First-principles data

PBEsol gives Cs2TeBr4I2 (I4/mmm) an average volume per atom of 38.5 Å^3/atom.
r²SCAN predicts that La5YAu4In2 (I4mm) (fixed La5YAu4Ag2 cell) has an average nearest-neighbor distance of 3.191 Å and a mean distance d_avg of the 14 nearest atoms from the In site of 3.513 Å.